Simulation summary

BaPtZn2Ga in Imm2 | r²SCAN | avg. Bader charge (Ba): 1.27 e | avg. Bader charge (Pt): -1.29 e | avg. Bader charge (Zn): -0.03 e | avg. Bader charge (Ga): 0.09 e
KTbMgBr6 in #163 | r2SCAN+rVV10 | cell volume per atom: 33.3 Å³ per atom